{"formula": "Mg2CrWO8", "sg": "#38", "xc": "PBEsol", "average electron effective mass [m_0]": 3.16}